compound & space group & system & method & remark & result \\
\hline
CoSc$_3$N & Pm$\bar{3}$m & - & HSE06 hybrid DFT & - & formation enthalpy -0.95 eV/atom \\
Ag$_3$As$_{11}$ & Cm & - & HSE06 hybrid DFT & - & ρ 5.392 g/cc; mean nearest-neighbor separation 2.469 Å; unit-cell edge length a 14.11 Å; unit-cell edge length b 8.161 Å; lattice parameter c 7.057 Å; interaxial angle β in the conventional cell 119.5 ° \\
HfOsCoGa & F$\bar{4}$3m & - & r2SCAN meta-GGA & - & atomic volume 14.5 Å3/atom \\
LaAgNiZn & R3m & - & HSE06 hybrid DFT & - & calculated band gap E$_g$ 0.00 eV \\
Rh$_5$Pt & P4/mmm & - & HSE06 hybrid DFT & - & calculated band gap E$_g$ 0.00 eV \\
Tl$_3$TeBr & C2/m & +3% (100) biaxial strain, out-of-plane dimension fixed & GLLB-SC & - & calculated band gap E$_g$ 1.51 eV \\
PbHgS2 & Amm2 & - & r²SCAN+rVV10+SOC & - & calculated band gap E$_g$ 0.00 eV \\
ordered Ba$_2$As$_{0.5}$P$_{0.5}$ & P4/mmm & - & r²SCAN+SOC & - & electronic density of states near the Fermi level (within about 0.2 eV) 0.608 states/eV per atom \\
ScZr$_4$In & Cmmm & - & HSEsol & without LO-TO splitting & ω$_{max}$(Γ) 221 cm-1 \\
Ti3WZn2 & P4/mmm & on the lattice of Ti3WAl2 & r2SCAN meta-GGA & - & ρλ along the c-axis 30.95 10⁻¹⁶ Ω m² \\
Zr$_3$HfTi$_2$Ge$_2$Si & Amm2 & - & PET-OMat-S (machine-learned potential) & - & formation enthalpy -0.75 eV/atom \\
PtPd$_2$In & P4/mmm & - & DFT (PBEsol) & without LO-TO splitting & ω$_{max}$(Γ) 200 cm-1 \\
LiTaOsPb & F$\bar{4}$3m & - & DFT (PBEsol) & - & atomic volume 16.2 Å3/atom \\
Cs2BaH4 & I4/mmm & - & DFT (PBEsol) & without LO-TO splitting & ω$_{max}$(Γ) 1034 cm-1 \\
NaCaIrH$_6$ & F$\bar{4}$3m & - & r2SCAN meta-GGA & - & formation enthalpy -0.65 eV/atom \\
Ta2Mo5 & I4/mmm & - & r2SCAN meta-GGA & - & formation enthalpy -0.09 eV/atom \\
KGaO2 & Pna21 & - & r²SCAN+rVV10 & - & effective mass of electrons 0.39 m₀ \\
In$_5$BAs$_2$Sb$_4$ & P3m1 & - & SCAN & - & calculated band gap E$_g$ 0.00 eV \\
LaRh$_2$NiB & P4/mmm & - & TM & - & electronic density of states near the Fermi level (within about 0.2 eV) 0.166 states/eV per atom \\
ordered Ge$_{0.2}$Si$_{0.8}$ & I$\bar{4}$m2 & - & HSE06 hybrid DFT & - & lowest optical phonon frequency at Γ (imaginary shown as negative) 89.24 cm-1 \\
Ti3Mo2Pt & P4/mmm & - & PET-OMat-S (machine-learned potential) & without LO-TO splitting & ω$_{max}$(Γ) 273 cm-1 \\
Ca$_2$Pd$_3$As & R$\bar{3}$m & - & DFT (PBEsol) & - & electronic density of states near the Fermi level (within about 0.2 eV) 0.444 states/eV per atom; modulus of rigidity (Hill average) 37.61 GPa; VRH Young's modulus 100.2 GPa; C$_{11}$ 168.1 GPa; C$_{12}$ 66.29 GPa; C$_{13}$ 65.57 GPa \\
zinc-blende Si$_{0.5}$Ge$_{0.5}$ & - & under uniaxial strain of +1.2% in the [001] direction & DFT-LDA & - & atomic volume 20.9 Å3/atom \\
RbKCaSnO$_4$ & P2/m & biaxially strained by -1.5% in the (001) plane & PBEsol+D3 & - & energy relative to the unstrained structure 4.408 meV atom⁻¹; average in-plane stress (tensile positive) -3.240 GPa \\
MnSc$_2$S$_2$Se$_2$ & P1 & - & LDA+U & - & largest atomic spin magnetic moment 4.483 μB \\
NbTi$_2$Se$_6$ & R$\bar{3}$ & - & rVV10 & - & formation enthalpy -0.97 eV/atom \\
dititanium carbide & P4$_2$/mnm & - & r2SCAN meta-GGA & - & electrical resistivity at 300 K 26.5 micro-ohm cm \\
CaMgPH & P4/nmm & - & PET-OMAD-S (machine-learned potential) & - & compression modulus 46 GPa \\
Mg$_2$ZnCdTe$_4$ & Pm & biaxially strained by -1.2% in the (001) plane & r2SCAN meta-GGA & - & total (electronic + ionic) dielectric constant 8.7 \\
Sr$_2$CdO$_3$ & Imm2 & - & DFT (PBEsol) & - & lowest optical phonon frequency at Γ (imaginary shown as negative) 34.93 cm-1; mean electronic dielectric constant ε$_∞$ 4.807; long-wavelength refractive index n$_∞$ averaged over polarisation directions 2.192 \\
TaSi$_4$C$_5$ & P3m1 & - & r²SCAN+SOC & - & electronic density of states near the Fermi level (within about 0.2 eV) 0.251 states/eV per atom \\
PtCoO$_2$ & R$\bar{3}$m & - & optB88-vdW & - & atomic volume 10.5 Å3/atom \\